Simulation summary

crystal & symmetry & system & method & remark & result \\
\hline
beta-silicon nitride & - & defect pair of C at the Si position and a N-site vacancy, 3-coordinate N site, mean N–Si bond length 1.74 Å, spin-only moments 1 μB (charge -2) and 0 μB (charge -3), charge -3 in a higher-lying local minimum & HSE & the same atoms are lower as another defect & generalized coordinate change ΔQ, charge states -2/-3 1.40 amu^½ Å; largest atomic displacement between the -2 and -3 charge states 0.20 angstrom \\
gallium(III) nitride (GaN) & - & defect pair of Ca at the Ga position and P at the N position, M_tot = 0 μ_B at q = +3, M_tot = 1 μ_B at q = +2, metastable state at q = +2 & r²SCAN & it has rearranged away from the named sites; one charge is never the lowest (negative U); the same atoms are lower as another defect & generalized coordinate change ΔQ, charge states +3/+2 8.64 amu^½ Å; largest atomic displacement between the +3 and +2 charge states 0.78 angstrom \\
hafnium orthosilicate (HfSiO₄) & I4₁/amd, no. 141 & Cu at the Hf position, total spin moment of 2 μB in the -1 charge state and 1 μB in the -2 charge state & HISS & - & generalized coordinate change ΔQ, charge states -1/-2 3.64 amu^½ Å; largest atomic displacement between the -1 and -2 charge states 0.37 angstrom \\
interstitial H near the interface of SiO2 on relaxed Si0.25Ge0.75(001) & - & 5.7 Å inside a-SiO₂ from interface 2, coordinated by 1 O (q = +1) or 1 Si (q = -1) & HSE & one site in one model; one charge is only metastable; this method missed its lab check; includes rebonding & offset ΔQ of the potential energy minima in the configuration coordinate diagram, +1/0 4.6 amu^½ Å \\
zircon (ZrSiO₄) & - & Al at the Si position, total spin moment of 2 μB in the +1 charge state and 1 μB in the 0 charge state & HSE & the same atoms are lower as another defect & generalized coordinate change ΔQ, charge states +1/0 2.30 amu^½ Å; largest atomic displacement between the +1 and 0 charge states 0.17 angstrom \\
C & Fd-3m & Zn on C's site, net spin 2 μB at charge 0 and 1 μB at charge -1 & HISS & the spin is unsure & generalized coordinate change ΔQ, charge states 0/-1 0.57 amu^½ Å; largest atomic displacement between the 0 and -1 charge states 0.05 angstrom \\
H_i close to the Ge(111)–GeO₂ boundary & - & within amorphous GeO₂, 2.2 Å off interface 1, attached to 1 O in charge state q = +1, to 1 O in charge state q = -1 & HSE & one site in one model; the H stays a proton, with its electrons on the stack's own atoms; this method missed its lab check; includes rebonding & offset ΔQ of the potential energy minima in the configuration coordinate diagram, +1/-1 19.2 amu^½ Å \\
oxygen vacancy (V_O) in the vicinity of the HfSiO₄/Si(001) interface & - & in amorphous HfSiO₄, 0.8 Å from interface 1 with the upper Si(001) face, site coordinated by 2 Si & HSE & one site in one model; one charge is only metastable; a nearby site is lower; a lower state of another sort isn't counted; a lower structure may be missing; this method missed its lab check; includes rebonding & offset ΔQ of the potential energy minima in the configuration coordinate diagram, +2/0 12.9 amu^½ Å \\